DFT results

HSE06@PBE predicts that SnGe2SiO8 (space group C2/m, monoclinic) (uniaxially strained by +1% along [001], zero transverse strain) has a calculated band gap of 3.61 eV.